According to DFT (r2SCAN), spinel AgIn5S8 has an electronic permittivity by r2SCAN of 7.07.